DFT results

fcc Cu Σ5(310)[001] symmetric tilt grain boundary with substitutional Pb, 0.20 nm² of boundary per Pb atom, tensile test along the boundary normal at T = 0 K, in-plane lattice constants held fixed, 40-site bicrystal, shortest in-plane dimension 3.6 Å, boundary separation 12 Å, zero strain at the length of the solute-free bicrystal by r2SCAN meta-GGA => distance between the Cu-Cu neighbours that the load stretches most (at 0% strain) 2.51 Å, largest void radius at 0% strain (measured to the nearest nucleus) 2.0 Å